{"compound": "Ba5AuAg4(110) surface", "space_group": "P4/mmm, tetragonal", "system": "t_film = 5.6 Å", "method": "r2SCAN+rVV10", "work function [eV]": 2.23}
{"compound": "kotulskite (PdTe)", "space_group": "P63/mmc, hexagonal", "system": "(10-10) slab, t_film = 3.6 Å", "method": "PBEsol", "work function [eV]": 4.66}
{"compound": "SrCa2Cu9(100) surface", "space_group": "C2/m, monoclinic", "system": "t_film = 4.2 Å", "method": "r2SCAN", "work function [eV]": 3.18}
{"compound": "CeSF", "space_group": "P4/nmm", "system": "(001) surface, 13.8 Å film", "method": "PBEsol+SOC", "work function [eV]": 4.52}